Calculated properties

Q: What does r2SCAN meta-GGA give for a B1 AmP(110) slab (8.0 Å slab)?
A: The magnetic moment is 3.00 μB/atom.

Q: What does r2SCAN meta-GGA give for a Cd₄MnS₄Se(100) slab (space group #82) (13.8 Å slab)?
A: The magnetic moment is 0.50 μB/atom.

Task: estimate the r2SCAN meta-GGA result for ordered PuSb₀.₅P₀.₅ (space group #123).
Answer: magnetic moment 2.50 μB/atom

Task: estimate the DFT (PBEsol) result for a CeAl(110) slab (space group #63) (20.2 Å slab).
Answer: magnetic moment 0.38 μB/atom

Q: What does HSE06 hybrid DFT give for a Co₂PtNi₃(010) slab (space group #38) (5.1 Å slab) (remark: doubtful: the run may have ended in a false, metastable or unconverged electronic or spin state)?
A: The magnetic moment is 1.20 μB/atom.

Task: estimate the r2SCAN meta-GGA result for CsRb₃Ir₂Cl₂Br₁₀ (space group #25).
Answer: magnetic moment 0.11 μB/atom

Task: estimate the DFT (PBEsol) result for Co₄NiAg₃ (space group #65).
Answer: magnetic moment 0.90 μB/atom

Q: What does r2SCAN meta-GGA give for the (110) surface of Ti4CrPd3 (space group P4/mmm) (10.3 Å film)?
A: The magnetic moment is 0.45 μB/atom.

Q: What does vdW-DF-cx give for CoCu₂Al₃ (space group #156)?
A: The magnetic moment is 0.08 μB/atom.

Task: estimate the DFT (PBEsol) result for MnRu₃In₄Sn₄ (space group #75).
Answer: magnetic moment 0.21 μB/atom

Task: estimate the r2SCAN meta-GGA result for a slab cut parallel to the (110) plane of NiCu₄ (thickness ≈ 8 Å, indexed as {210} in the underlying cubic cell, Co substituted for the outermost Cu).
Answer: magnetic moment 0.51 μB/atom

Q: What does DFT (PBEsol) give for a CeTiGe(100) slab (space group #129) (10.0 Å slab)?
A: The magnetic moment is 0.23 μB/atom.

Q: What does HSE12s give for a two-dimensional crystal of VSCl (space group #12) (1 layer thick)?
A: The magnetic moment is 0.67 μB/atom.

Task: estimate the r2SCAN meta-GGA result for BaIrPtS2O4 (space group C2).
Answer: magnetic moment 0.33 μB/atom

Task: estimate the r2SCAN meta-GGA result for Na₃HoCl₆ (space group #14).
Answer: magnetic moment 0.40 μB/atom

Task: estimate the PBEsol+SOC result for U₂PN₂ (space group #164).
Answer: magnetic moment 0.16 μB/atom

Q: What does HSE03 give for a slab cut parallel to the (010) plane of TiRh₂ (around 12 angstroms thick, outermost titanium swapped out for manganese)?
A: The magnetic moment is 0.63 μB/atom.

Task: estimate the r2SCAN meta-GGA result for Hf₃ZrTi₄Mn₄Ru₄ (space group #215) (remark: doubtful).
Answer: magnetic moment 0.17 μB/atom

Task: estimate the r2SCAN+rVV10 result for SrMn₂F₆ (space group #162).
Answer: magnetic moment 1.11 μB/atom

Q: What does DFT (PBEsol) give for a (001) film of Ru2Co3 (about 13 Å thick ({110} on the underlying cubic axes), with Cu for the outermost Ru)?
A: The magnetic moment is 0.89 μB/atom.

Q: What does DFT (PBEsol) give for a FeCo₃Pd₃(010) slab (space group #44) (8.9 Å slab)?
A: The magnetic moment is 1.34 μB/atom.

Q: What does AM05 give for rhombohedral LaNiO₃?
A: The magnetic moment is 0.00 μB/atom.

Q: What does DFT (PBEsol) give for an YMnC₂(112̄0) slab (space group #194) (6.7 Å slab)?
A: The magnetic moment is 0.32 μB/atom.

Task: estimate the HISS result for a two-dimensional crystal of Sn₂NiF₆ (space group #147) (1 layer thick).
Answer: magnetic moment 0.22 μB/atom

Task: estimate the HSE06 hybrid DFT result for a CaMnSb₂(100) slab (space group #129) (8.6 Å slab) (remark: not the ground state).
Answer: magnetic moment 1.02 μB/atom

Task: estimate the r2SCAN meta-GGA result for the (10-10) surface of RuCo3 (space group P-3m1) (8.9 Å film).
Answer: magnetic moment 1.40 μB/atom

Q: What does N12 give for LuY₂Co₉ (space group #166)?
A: The magnetic moment is 0.79 μB/atom.

Q: What does rVV10 give for a two-dimensional crystal of KOsOCl₄ (space group #12) (1 layer thick) (remark: doubtful)?
A: The magnetic moment is 0.07 μB/atom.

Task: estimate the DFT (PBEsol) result for a NaNiO₂(100) slab (space group #59) (4.2 Å slab).
Answer: magnetic moment 0.20 μB/atom

Q: What does r2SCAN meta-GGA give for a (111) film of MoO2 (about 8 Å thick, with S for the outermost O) (remark: doubtful: the cell isn't fully relaxed)?
A: The magnetic moment is 0.67 μB/atom.

Task: estimate the r2SCAN meta-GGA result for a Mn₃Pt(111) slab (space group #221) (4.1 Å slab).
Answer: magnetic moment 2.20 μB/atom

Task: estimate the r2SCAN meta-GGA result for a (110) film of MnBiO4 (about 8 Å thick (on the ordered crystal's own axes)).
Answer: magnetic moment 0.33 μB/atom